1. Pd$_4$La$_3$Ge$_4$ (C2/m), Ga$_{\mathrm{Ge}}$ center (5-fold site), 1 in every 12 substituted: DFT-r2SCAN energy of substitution 0.1 eV
2. Ca3LaPt8 (Cm), Sr substituting for Ca (next to 4 Ca and 12 Pt), 1 in 9: DFT-HSE06 (remark: doubtful: it includes the strain energy of another functional's geometry) energy of substitution 0.3 eV
3. hexagonal magnesium diboride, Sc$_{\mathrm{Mg}}$ center, 1 in every 24 substituted: DFT-PBEsol energy of substitution -2.2 eV
4. RuSi$_4$P$_4$ (P1), Al$_{\mathrm{Si}}$ center (site 2 of 4), 1 in every 16 substituted: DFT (LDA) (remark: doubtful: it includes the strain energy of another functional's geometry) energy of substitution 0.8 eV
5. Ni$_4$BaO$_8$ (R$\bar{3}$m), Mn$_{\mathrm{Ni}}$ center (site 1 of 2), 1 in every 8 substituted: DFT-r2SCAN (remark: doubtful: it includes the strain energy of another functional's geometry) energy of substitution -3.6 eV
6. Pt$_4$ScMgSi$_2$ (Amm2), Pd$_{\mathrm{Pt}}$ center (site 2 of 2), 1 in every 12 substituted: DFT-r2SCAN energy of substitution 0.3 eV
7. Ga$_3$InTeSe$_3$ (P3m1), I$_{\mathrm{Se}}$ center (site 2 of 3), 1 in every 12 substituted: r2SCAN+rVV10 (remark: doubtful: it includes the strain energy of another functional's geometry) energy of substitution 1.3 eV
8. AlIn$_2$PSb$_2$ (Cm), Ga$_{\mathrm{Al}}$ center (next to 2 P and 2 Sb), 1 in every 6 substituted: rev-vdW-DF2 (remark: doubtful: it includes the strain energy of another functional's geometry) energy of substitution 0.3 eV